We ran DFT (r2SCAN) on LaNiSb (I41md) and found that its electron occupation of the 5s subshell per antimony atom is 1.5, its centre of gravity of the occupied Sb 5s states with respect to the Fermi energy is -9.71 eV, its electron occupation of the 5p subshell per antimony atom is 3.7 and its centre of gravity of the occupied Sb 5p states with respect to the Fermi energy is -3.03 eV.
We ran r2SCAN+rVV10 on Tl2TeI4Cl2 (C2/m) and found that its avg. Bader charge (Tl) is 0.70 e, its avg. Bader charge (Te) is 1.22 e, its avg. Bader charge (I) is -0.36 e and its avg. Bader charge (Cl) is -0.60 e.
When LiHgRhF6 (P-31c) is calculated with r2SCAN with spin–orbit coupling, the hole-band spin splitting is 0.00 meV, the valence-band spin-splitting strength αv is 0.00 eV Å, the conduction-band spin splitting is 0.00 meV and the spin-splitting coefficient αCB is 0.00 eV Å.
We ran r2SCAN+rVV10 on CsHoBeS3 (Cmcm) and found that its NN Be–S separation is 2.08 angstrom, its NN Ho–S separation is 2.67 angstrom and its NN Cs–S separation is 3.51 angstrom.
We ran DFT (r2SCAN) on AmNbO4 (P2/c) and found that its energy offset ΔE to the next same-spin valence band is 0.00 eV.
When Y2MgIn (Fm-3m) is calculated with DFT (r2SCAN), the shear elastic modulus is 32.0 GPa, the Young's modulus is 80.6 GPa, the Poisson ratio is 0.26, the ρ is 4.95 g/cm^3, the bulk modulus −V(∂P/∂V) is 55.3 GPa and the elastic anisotropy index Aᵁ is 3.3.
We ran r2SCAN+rVV10 on Tl2PbZrSe4 (C2/c) and found that its electron m* at 31° relative to the a axis is 0.25 mₑ, its b-axis electron effective mass is 0.35 mₑ and its electron effective mass in a direction tilted 31 degrees from the perpendicular to the ab plane is 0.56 mₑ.
We ran DFT (r2SCAN) on B2 DyZn and found that its mean Bader atomic volume of dysprosium is 18.9 Å^3 and its mean Bader atomic volume of zinc is 25.6 Å^3.